First-principles data

formula  symmetry  theory  states at the Fermi level [per eV per atom]
HfGa₃Al₂  Cmmm  r²SCAN  0.40
Ba₃Sr₂Al₅Sn  P-6m2  r²SCAN  0.41